According to r2SCAN+rVV10, the band of the Si-H stretch of SiH3 bonded to Si (the higher in wavenumber of 2 such; 2 modes per cell) at the reacting site after the step Si2H6(g) → Si2H5* + H* (at the two atoms of one dimer (bare Si and bare Si)) on clean Si0.5Ge0.5(001)-2×1 (2.5 nm² cell) (remark: the product may have lower forms) has a mean length of the stretching bonds of 1.485 Å and a Cartesian force constant between the bond's two atoms (along the bond) of 16.6 eV/Å².

According to r2SCAN+rVV10, the band of the O-H stretch of hydrogen-bonded OH bonded to Hf and Si (one mode per cell) at the reacting site before the step O-HfBr3* + H → O-HfBr2* + HBr (earlier: HfBr4 binds at O-H and loses Br as HBr) on α-cristobalite SiO₂(101) slab bearing 4.9 single silanols (≡Si-OH) per square nanometer of surface (in-plane cell area of 1.6 nm²) has a mean length of the stretching bonds of 0.979 Å, a Cartesian force constant between the bond's two atoms (along the bond) of 42.4 eV/Å² and a hydrogen-bond length from H to O of 2.11 Å.

According to r2SCAN+rVV10, the band of the symmetric N-H stretch of weakly hydrogen-bonded NH2 bonded to two Mo (one mode per cell) at the reacting site after the step NH3 → NH2* + H* (NH3 dissociates at a bond to H) on Mo(110) bearing 0.5 ML O at threefold hollow sites in a (2×1) arrangement (in-plane cell area of 1.1 nm²) (remark: the product may have lower forms) has a mean length of the stretching bonds of 1.020 Å, a Cartesian force constant between the bond's two atoms (along the bond) of 38.9 eV/Å² and a hydrogen-bond length from H to O of 2.44 Å.

At the r2SCAN+rVV10 level, the band of the Al-F stretch of F bonded to Al and Mo (mixed with the Mo-F stretch of F bonded to Mo; the higher in wavenumber of 2 such; one mode per cell) at the reacting site after the step MoF6 → MoF5* + F* on clean Al(111) (in-plane cell area of 1.1 nm²) (remark: the product may have lower forms) shows a mean length of the stretching bonds of 1.759 Å and a Cartesian force constant between the bond's two atoms (along the bond) of 13.4 eV/Å².

At the r2SCAN+rVV10 level, the band of the free N-H stretch of hydrogen-bonded NH2 bonded to Hf and Si (the higher in wavenumber of 2 such; one mode per cell) at the reacting site before the step N-H* + N-Hf(NH2)3* → (N)2Hf(NH2)2* + NH3 (earlier: HfCl4 binds at N-H and loses Cl as HCl, then NH3 replaces the grafted group's Cl with NH2, releasing HCl (three times)) on β-Si₃N₄(0001) with surface densities of 6.0 nm⁻² for NH₂ and 6.0 nm⁻² for NH (in-plane cell area of 1.5 nm²) shows a mean length of the stretching bonds of 1.011 Å and a Cartesian force constant between the bond's two atoms (along the bond) of 41.7 eV/Å².

According to rev-vdW-DF2, the band of the C-H stretch of CH3 bonded to C (mixed with the C-H stretch of CH2 bonded to C and Ga; one mode per cell) at the reacting site after the step O-H* + GaEt3 → O-GaEt2* + C2H6 on hydroxylated (1̄11) surface of monoclinic HfO₂ with 2.3 terminal OH/nm² and 2.3 bridging OH/nm² (in-plane cell area of 1.3 nm²) (remark: the product may have lower forms) has a mean length of the stretching bonds of 1.104 Å.

At the r2SCAN+rVV10 level, the band of the antisymmetric N-C stretch of CH3 bonded to N (mixed with the rock of CH3 bonded to N; 2 modes per cell) at the reacting site after the step Si-H* + Hf(NMe2)4 → Si-Hf(NMe2)3* + HNMe2 on 4H-SiC(0001), with one H on each top Si atom (1.0 nm² cell) (remark: the product may have lower forms) shows a mean length of the stretching bonds of 1.452 Å, a Cartesian force constant between the bond's two atoms (along the bond) of 19.7 eV/Å² and a share of the named motion in the band of 69 %.

According to rev-vdW-DF2, the band of the antisymmetric C-H stretch of CH3 bonded to C (mixed with the symmetric C-H stretch of CH2 bonded to C and Rh; the 2nd highest in wavenumber of 3 such; one mode per cell) at the reacting site after the step ZnEt2 → ZnEt* + Et* on clean Rh(111) (in-plane cell area of 1.0 nm²) (remark: the product may have lower forms) has a mean length of the stretching bonds of 1.110 Å.

At the DFT (PBEsol) level, the band of the symmetric Zn-O stretch of OH bonded to two Zn (one mode per cell) at the reacting site after the step O-H* + O-AlCl2* → (O)2AlCl* + HCl (earlier: AlCl3 monomer binds at O-H and loses Cl as HCl) on amorphous InGaZnO₄ slab bearing 6.9 OH per square nanometer of surface (in-plane cell area of 1.2 nm²) (remark: one small patch, and a learned potential made the glass; other bonds also changed, which the equation doesn't show; the product may have lower forms) shows a mean length of the stretching bonds of 1.975 Å.

At the DFT (PBEsol) level, the band of the antisymmetric Hf-N stretch of N bonded to two C and Hf (mixed with the rock of CH3 bonded to N; symmetric N-C stretch of CH3 bonded to N; one mode per cell) at the reacting site after the step S-H* + Hf(NMe2)4 → S-Hf(NMe2)3* + HNMe2 on Ge(100)-(2×1), with one SH and one H on each dimer, and every SH on the same side of the row (1.3 nm² cell) (remark: the product may have lower forms) shows a mean length of the stretching bonds of 2.010 Å.

According to rev-vdW-DF2, the band of the C-C stretch of CH bonded to two C and Ir (mixed with the bend of CH bonded to two C and Ir; the higher in wavenumber of 2 such; one mode per cell) at the reacting site after the step RuCp2 → Ru(C5H5)* + C5H5* on Ir(111), with a quarter layer of O in fcc hollows (2×2) (1.0 nm² cell) (remark: the product may have lower forms) has a mean length of the stretching bonds of 1.429 Å.

According to r2SCAN+rVV10, the band of the antisymmetric Ru-N stretch of N bonded to two C and two Ru (mixed with the skeletal bend at N bonded to two C and two Ru; one mode per cell) at the reacting site after the step NMe2* → MeN=CH2* + H* (earlier: NMe2 is adsorbed alone) on clean Ru(0001) (in-plane cell area of 1.0 nm²) (remark: the product may have lower forms) has a mean length of the stretching bonds of 2.098 Å, a Cartesian force constant between the bond's two atoms (along the bond) of 7.0 eV/Å² and a share of the named motion in the band of 66 %.

At the DFT (PBEsol) level, the band of the C-C stretch of CH bonded to two C and Ru (mixed with the bend of CH bonded to two C and Ru; C-C stretch of CH2 bonded to two C; the highest in wavenumber of 3 such; one mode per cell) at the reacting site after the step Si-H* + Ru(EtCp)(dmpd) → Si-Ru(EtCp)* + Hdmpd (dmpd = 2,4-dimethylpentadienyl) on H-terminated Si(100)-(2×1) (one H per dimer atom) (in-plane cell area of 1.2 nm²) (remark: the product may have lower forms) shows a mean length of the stretching bonds of 1.432 Å.